Computed values

PBEsol with spin-orbit coupling in second variation gives W2FeB2 in P4/mbm an orbital moment m<sub>L</sub> of the most magnetic atom calculated with PBEsol of 0.124 Bohr magnetons.